[r2SCAN] Y₃In₂ in No. 127: magnetic moment = 0.00 μB per atom
[r2SCAN] K₄Mg₂OSe₃ in No. 8: magnetic moment = 0.00 μB per atom
[r2SCAN] SrPbAl₄O₂(BO₃)₄ in No. 148: magnetic moment = 0.00 μB per atom
[r2SCAN] Hf₄AsN₄Te in No. 10: magnetic moment = 0.00 μB per atom